α-cristobalite SiO2(101) slab terminated by 4.9 single Si–OH groups per nm² of surface, etch step (*O)2GeF2 + HF(g) + H2O(g) → (*O)GeF3 + *OH + H2O(g) (HF breaking the Ge-O back bond, with H2O as the proton's relay; once the site has reacted with 1 HF; Ge in place of the reacting Si atom), computational cell spanning 1.63 nm² in the surface plane / r²SCAN+rVV10 / position of the slab's highest filled level prior to reaction, with the vacuum level set to zero: -8.33 eV / vacuum-referenced lowest unoccupied eigenvalue of the slab prior to the step: -2.11 eV / highest occupied energy level of the slab relative to vacuum after the reaction step and removal of any gaseous product: -8.13 eV / bottom of the slab's unoccupied states relative to vacuum at the end of the step, with any evolved gas removed: -2.67 eV
otherwise clean GaP(110) surface, reaction Ga(CH3)2* → GaCH3* + CH3* (decomposition of an adsorbed fragment; the group's CH3 moves to a surface Ga atom that is bonded to its site, and its Ga atom bonds to a surface Ga atom that is bonded to its site) at two bonded surface atoms (Ga-CH3 and P-Ga(CH3)2), calculated in a cell of 1.25 square nanometers / r²SCAN+rVV10 (remark: its k-points omit Γ, so the gap may be too wide) / ε_HOMO of the starting slab relative to the vacuum level: -5.27 eV / lowest unoccupied eigenvalue of the slab prior to the step (E_vac = 0): -3.36 eV
otherwise clean Si(001)-2×1, with its top layer of Ge, reaction SnH2* → SnH* + H* (decomposition of an adsorbed fragment; the group's H moves to a surface Ge atom that is two bonds from its site) bridging the two atoms of one dimer (Ge and Ge), 2.36 nm² cell / r²SCAN+rVV10 (remark: its k-points omit Γ, so the gap may be too wide) / ε_HOMO of the starting slab relative to the vacuum level: -5.15 eV / lowest unoccupied eigenvalue of the slab prior to the step (E_vac = 0): -4.33 eV
Si(100)-(2×1), with one Br on each dimer atom, etch step (*Si)2(*SiBr)SiBr + H2O(g) → (*Si)2(*SiBr)Si(OH) + HBr(g) (H2O replacing Br), 1.18 nm² cell / r²SCAN+rVV10 (remark: its k-points omit Γ, so the gap may be too wide) / position of the slab's highest filled level prior to reaction, with the vacuum level set to zero: -5.95 eV / vacuum-referenced lowest unoccupied eigenvalue of the slab prior to the step: -4.47 eV / highest occupied energy level of the slab relative to vacuum after the reaction step and removal of any gaseous product: -5.91 eV / bottom of the slab's unoccupied states relative to vacuum at the end of the step, with any evolved gas removed: -4.41 eV
monoclinic ZrO2(-111), hydroxylated, with 2.3 terminal and 2.3 μ-OH and 2.3 H2O per nm², etch step HBr(g) → Br (on 1 Zr) + H (on 1 O) (HBr splitting its H-Br bond, starting over Zr and O), computational cell spanning 1.33 nm² in the surface plane / r²SCAN+rVV10 / position of the slab's highest filled level prior to reaction, with the vacuum level set to zero: -6.65 eV / vacuum-referenced lowest unoccupied eigenvalue of the slab prior to the step: -2.17 eV / μ_⊥(TS) − μ_⊥(initial surface) per cell, positive toward the vacuum: 0.04 e Å
amorphous Si2N2O with 1.7 NH2, 3.4 OH and 3.4 NH per nm², reaction NH2* + H2O → OH* + NH3 (surface group's replacement), calculated in a cell of 1.18 square nanometers / r²SCAN+rVV10 (remark: one patch of a glass that a learned potential made) / ε_HOMO of the starting slab relative to the vacuum level: -5.59 eV / lowest unoccupied eigenvalue of the slab prior to the step (E_vac = 0): -1.15 eV / change in the slab's outward dipole per supercell on going from the initial surface to the saddle point: 0.15 e Å / Hirshfeld charge Q_Hirsh (reacting Si, TS): 0.52 e
Ge(110), with one H on each top Ge atom, etch step (*Ge)(*GeH)2Ge• + C2F6(g) → (*Ge)(*GeH)2GeF + CF3(CF2)(g) (the dangling bond taking F from C2F6), 1.36 nm² cell / r²SCAN+rVV10 (remark: its k-points omit Γ, so the gap may be too wide) / position of the slab's highest filled level prior to reaction, with the vacuum level set to zero: -4.87 eV / vacuum-referenced lowest unoccupied eigenvalue of the slab prior to the step: -4.05 eV / highest occupied energy level of the slab relative to vacuum after the reaction step and removal of any gaseous product: -5.18 eV
pristine (10-10) facet of AlN, reaction NH2N(CH3)2(g) → NH2* + N(CH3)2* (dissociative adsorption; NH2 goes to the N atom and N(CH3)2 to the Al atom) at two top atoms that face each other across a trough (bare Al and bare N), calculated in a cell of 1.23 square nanometers / r²SCAN+rVV10 (remark: its k-points omit Γ, so the gap may be too wide) / ε_HOMO of the starting slab relative to the vacuum level: -5.84 eV / lowest unoccupied eigenvalue of the slab prior to the step (E_vac = 0): -2.42 eV
hydroxylated monoclinic HfO2(-111), with 2.3 terminal OH and 2.3 bridging OH per nm², reaction O-H* + TaF5 → O-TaF4* + HF (first ligand exchange), calculated in a cell of 1.31 square nanometers / r²SCAN+rVV10 / ε_HOMO of the starting slab relative to the vacuum level: -7.02 eV / lowest unoccupied eigenvalue of the slab prior to the step (E_vac = 0): -2.18 eV / highest occupied level of the slab relative to the vacuum level after the reaction and removal of any gaseous product: -7.55 eV / position of the reacted slab's lowest empty electronic state relative to E_vac after release of any product gas: -2.96 eV
α-Al2O3(0001) hydroxylated to 15.3 bridging OH/nm², reaction O-H* + Zr(OMe)4 → O-Zr(OMe)3* + MeOH (first ligand exchange), calculated in a cell of 1.37 square nanometers / r²SCAN+rVV10 / ε_HOMO of the starting slab relative to the vacuum level: -5.57 eV / lowest unoccupied eigenvalue of the slab prior to the step (E_vac = 0): -0.60 eV / change in the slab's outward dipole per supercell on going from the initial surface to the saddle point: -0.72 e Å